Simulation summary

Formula  System  Functional  Remark  Migration barrier [eV]
the Rh vacancy on fcc Rh(100)  in a larger cell of 175 sites, ideal cut  RPBE  the same calculation in r2SCAN missed its lab check on pure metals' adatoms  0.91